First-principles data

With DD-RSH-CAM, we obtain for interstitial Au in tetragonal BaTiO3 (P4mm) (remark: the perfect host is probably unstable at 0 K; this charge state isn't settled) a r_min(Au–O), charge state q = +3 of 1.96 angstrom and a r_min(Au–O), charge state q = +1 of 1.95 angstrom.

With r²SCAN, we obtain for As incorporated on the N sublattice paired with Fe incorporated on the Ga sublattice in GaN (minimum-energy configuration at every charge state) (remark: not checked against measurements) a relaxation volume for q = +1, E_F at the VBM of 15.7 Å³, a charge-state +1 relaxation volume, Fermi level pinned to the conduction band edge of 21.4 Å³, a dE_f/dε_∥ ((001) biaxial strain, tension positive, charge state +1, E_F = E_VBM) of -419 meV/% and a formation energy change per unit tensile strain under [100] uniaxial stress, q = +1, E_F at the valence band maximum of -142 meV/%.

With HSE, we obtain for interstitial O near the interface of Si2N2O on Si(001) (2.6 Å into the amorphous Si2N2O from interface 2, bonded to 3 Si at charge 0, bonded to 3 Si at charge -2) (remark: one site in one model) a total spin moment in charge state 0 of 0.00 μ_B, a shortest interatomic distance from the O atom to a bonded neighbour, Si, charge state 0 of 1.652 angstrom and an intrinsic atomic orbital (IAO) partial charge of O in charge state 0 of -0.91 e.

With r²SCAN, we obtain for Ir incorporated on the Zr sublattice in monoclinic ZrO2 (total spin moment of 3 μB in the +2 charge state and 2 μB in the +1 charge state) (remark: the spin is unsure; such energies were too low in their lab check) a photon energy of vertical emission on electron capture at charge +2, if radiative of 2.77 eV.

Calculations on the ligand transfer F* + Ga(CH3)3 → CH3* + GaF(CH3)2, which hands CH3 to a top Hf atom (originally bonded to 5 F and 1 O) on amorphous HfO2 (6.7 F nm⁻²) (1.19 nm² slab cell) with ωB97M-V//r2SCAN+rVV10 (remark: r2SCAN+rVV10 missed its lab check on barriers; a higher saddle may lie on the way; a lower path may exist; a more strongly bound state lies off this path; one patch of a glass that a learned potential made; the barrier may be largely the molecule's release from another site; the saddle may be that of another motion; the surface is metastable, as it has a lower form) yield an effective barrier including desorption, defined as the largest rise from any state to a later state of 1.91 eV.

With r²SCAN, we obtain for nitrogen-doped t-Hf0.5Zr0.5O2 (P42/nmc), anion-site dopant fraction 3.12%, compensating oxygen-vacancy fraction 1.56% of O sites (Hf16Zr16O61N2 SQS supercell, one configuration, matched to the polar phase's (111) plane at +2% biaxial strain, own lowest-energy orientation) (remark: not checked against measurements; the tetragonal cell is distorted, and is tetragonal only on average) a shortest pseudocubic lattice parameter of 5.114 angstrom, a middle pseudocubic lattice parameter of 5.127 angstrom and a longest pseudocubic axis of 5.219 angstrom.

With r²SCAN, we obtain for Bi on Ti's site in TiC (Fm-3m) (remark: not checked against measurements) a defect formation energy of dissolved Bi, chemical potentials fixed by bulk Bi and bulk Ti of 9.74 eV.

With PBEsol ΔSCF on HSE06 geometries, we obtain for a Si atom (bonded to 3 Si at 2.37 to 2.38 Å; 0.0 Å from the defect's centre; 1.2 Å into the Si from the interface) at a Si dangling bond (backed by three Si, a centre of the Pb family) (charge -1; 1.2 Å into the Si from the interface) in a stack of SiO2 on Si(111) (model 2) (remark: atoms' shifts narrowly missed their lab check; one small model of the interface; the frozen core made Si's shifts 12% too large in test molecules) a ΔE_B(Si 2p) relative to the same atom in the defect-free system of -1.30 eV, an initial-state component of the Si 2p CLS vs. the same atom in the defect-free cell of -1.05 eV and a final-state term of ΔE_B(Si 2p) relative to the same atom in the defect-free model of -0.25 eV.

Calculations on a vacancy of Ga next to a vacancy of Sb in zinc-blende GaSb (F-43m) (charge -2) with r²SCAN (remark: such values missed their lab check, which had only other elements; one k-point can split like atoms by about 0.3 eV) yield an initial-state Ga 2p core-level shift (CLS) in binding energy vs. pristine bulk, mean over 2 atoms 2.9 Å from the defect centre of 0.04 eV, an initial-state Sb 3d core-level shift (CLS) in binding energy vs. pristine bulk, mean over 3 atoms 3.0 Å from the defect centre of -0.92 eV, an initial-state Ga 2p core-level binding energy shift relative to the pristine crystal for an atom 3.8 Å from the defect center of 0.38 eV, an initial-state Sb 3d core-level shift (CLS) in binding energy vs. pristine bulk, mean over 2 atoms 4.2 Å from the defect centre of -0.33 eV, an initial-state Ga 2p core-level shift (CLS) in binding energy vs. pristine bulk, mean over 4 atoms 4.4 Å from the defect centre of -0.55 eV and an initial-state Ga 2p core-level shift (CLS) in binding energy vs. pristine bulk, mean over 2 atoms 4.5 Å from the defect centre of -0.45 eV.

Calculations on the PtSSe-on-PtS2 bilayer, AbC AbC stacked, with the PtSSe layer ordered Se-Pt-S upward (bottom-up stacking notation, uppercase anions, strained into a commensurate 1×1 cell) with HSE06 on r2SCAN+rVV10 geometries (remark: not checked against measurements) yield a theoretical band-gap energy of 1.64 eV.

Calculations on MoO2Cl2 + GeH3 → MoO2Cl + GeH3Cl (abstraction, gas phase) with transition-state theory with Eckart tunneling on PW6B95-D3(BJ)//ωB97X-D3(BJ) (remark: not checked against measurements; part of the path wasn't followed, so the barrier may be higher; overstated, as the saddle lies below the reactants) yield a common logarithm of the high-pressure limiting rate coefficient in cm³ molecule⁻¹ s⁻¹ at 100 °C of -11.5, a common logarithm of the high-pressure limiting rate coefficient in cm³ molecule⁻¹ s⁻¹ at 200 °C of -12.0, a common logarithm of the high-pressure limiting rate coefficient in cm³ molecule⁻¹ s⁻¹ at 300 °C of -12.3 and a common logarithm of the high-pressure limiting rate coefficient in cm³ molecule⁻¹ s⁻¹ at 400 °C of -12.5.

With LAK on r2SCAN geometries, we obtain for α-Ga2O3 (R-3c) with Ta on 3.12% of the Ga sites (1.3×10²¹ cm⁻³) (periodic array of neutral dopants, at the undoped r2SCAN lattice, site symmetry 1, no spin-orbit coupling) (remark: not checked against measurements; another form is close in energy, and other methods may prefer it) a lowest min.-spin Ta d-level centroid in the CB, E − E_VBM of 5.71 eV, a low-energy edge of the first minority-spin tantalum d level in the conduction band, referenced to the valence band top of 5.61 eV, an E_top − E_VBM of the lowest minority-spin Ta d resonance in the conduction band of 5.96 eV, a lowest minority-spin CB Ta d level occupation of 0.0 % and a Ta site-projected fraction of the lowest minority-channel Ta d-like CB state of 65 %.

With r2SCAN+rVV10, we obtain for the ligand transfer F* + TiCl4 → Cl* + TiFCl3, which hands Cl to the added Zn atom (originally bonded to 5 F) on ZnF2(110) carrying one additional ZnF2 formula unit (1.65 nm² slab cell) (remark: the product has a lower form) a reaction ZPE change, ΔZPE_rxn (separated products minus separated reactants) of -0.01 eV.

Calculations on an individual V atom on the (100) surface of Pd with transition-state theory on RPBE with PBEsol's prefactor (remark: the same calculation in r2SCAN+rVV10 missed its lab check on barriers; the adatom is metastable, as it's lower once it enters or rearranges the surface; the program warned about an electronic state; the slab's magnetism may be an artefact) yield an adatom hop rate per path along the easy diffusion direction at 25 °C of 7.3e-11 s⁻¹, an adatom hop rate per path along the easy diffusion direction at 100 °C of 3e-06 s⁻¹, an adatom hop rate per path along the easy diffusion direction at 250 °C of 0.54 s⁻¹ and an adatom hop rate per path along the easy diffusion direction at 400 °C of 440 s⁻¹.

Calculations on the band of the symmetric Ru-N stretch of N bonded to two C and two Ru (mixed with the Ru-C stretch of CH2 bonded to N and Ru; one mode per cell) at the reacting site after the step NMe2* → MeN=CH2* + H* (earlier: NMe2 is adsorbed alone) on bare Ru(0001) (1.0 nm² cell) with rev-vdW-DF2 (remark: not checked against measurements; the product may have lower forms) yield a per-cell infrared absorption intensity for light polarized normal to the surface of 0.1 km/mol.

Calculations on the aqueous cleavage of the Si-N bond of SiF3-NHSiH3 (a cluster model of silicon nitride) by HF2⁻ (4 further explicit waters, etchant at 1 mol/L, an alternative to the lowest path found, associative path) with ωB97M-V/C-PCM//B3LYP-D4 (remark: this method missed its lab check; ωB97M-V's Si-N barriers are far below those from measured etch rates) yield a free energy of activation ΔG_act (25 °C, max. rise from reactants or any prior minimum) of 40.2 kJ/mol.